## MoTaCN (P3m1)
LDA results
electronic density of states near the Fermi level (within about 0.2 eV): 0.280 states/eV per atom
⟨vF⟩: 3.595 10⁵ m/s

## SnGe4Te5 (Cm), (010) surface, 4.2 Å film
PBE results
remark: doubtful: it includes the strain energy of another functional's geometry
specific surface energy: 0.14 J/m^2